Computed values

formula	case	functional	energy of the highest occupied state referenced to the atom-side vacuum level [eV]	LUMO energy relative to the vacuum level on the atom's side [eV]
individual Sn atom on a free-standing 1H-MoS2 monolayer in which O occupies one S site of the upper S plane	where the adatom comes to rest from above, 2D periodic sheet model with 81 atoms	HSE06+rVV10 on r2SCAN+rVV10 geometries	-4.58	-4.21